Within rigid-ion Morse (force field), MgZnSc2Al2O8 [Imm2] is found to have a bulk modulus of 187 GPa.